Simulation summary

According to DFT-LDA, cristobalite silica in P4$_1$2$_1$2 (remark: doubtful: it includes the strain energy of another functional's geometry) has an E − E(P6222) of -0.87 meV per atom.